## Li4NH (I41/a)
PBE0@PBE results
computed band gap: 3.75 eV

## Ti2Pb2CaSr3O12 (P-4)
GGA-PBE results
computed band gap: 1.70 eV